First-principles data

At the HSE06 hybrid DFT level, substitutional La on the Ba site in monoclinic Rb₂BaO₂ in C2/m (1 in every 7 substituted) (remark: doubtful) shows a total magnetization of the cell of 0.000 Bohr magnetons and a maximum local spin moment of 0.000 Bohr magnetons.
According to PBEsol+SOC, Ti substituting for Ag in α-AgGaO2 in R-3m (1 in 7) (remark: doubtful: the moment doesn't fit the electron count, so bands are partly filled on this k-mesh) has a total magnetization of the cell of 2.273 Bohr magnetons, a maximum local spin moment of 1.276 Bohr magnetons and a max. abs. orbital moment on a single atom of 0.017 Bohr magnetons.
At the GGA-PBEsol level, a neutral interstitial Cu atom in orthorhombic TaVO₅ in Pmc2₁ (supercell of 28 atoms) (remark: doubtful: it relaxed to a cell whose proportions differ from the given one's by over 8%) shows a total magnetization of the cell of 1 Bohr magnetons and a maximum local spin moment of 0.284 Bohr magnetons.
According to AM05, P substituting for O in Li2O in Pnma (25% P) (remark: doubtful) has a total magnetization of the cell of 0.111 Bohr magnetons and a maximum local spin moment of 0.059 Bohr magnetons.